Simulation summary

harmonic transition-state theory on r2SCAN+rVV10//rev-vdW-DF2 run on *Si(CH₃)(OC(CH₃)(CHC(CH₃)(O))) → *SiOC(CH₃)(CHC(CH₃)(O)) + *CH₃ step on copper (111) (remark: the same calculation in rev-vdW-DF2 missed its lab check on barriers) finished: log10 of the forward rate constant in s⁻¹ (200 °C) = -3.5, log10 of the forward rate constant in s⁻¹ (300 °C) = -0.5, log10 of the forward rate constant in s⁻¹ (400 °C) = 1.6, log10 of the backward rate constant in s⁻¹ (300 °C, per site at unit coverages) = 8.3
harmonic transition-state theory on rev-vdW-DF2 run on decomposition of adsorbed CH₃C to adsorbed CH₃ and adsorbed atomic carbon on Ni/Si-terminated NiSi(111) (remark: this method missed its lab check on barriers) finished: log10 of the forward rate constant in s⁻¹ (200 °C) = -9.6, log10 of the forward rate constant in s⁻¹ (300 °C) = -5.6, log10 of the forward rate constant in s⁻¹ (400 °C) = -2.9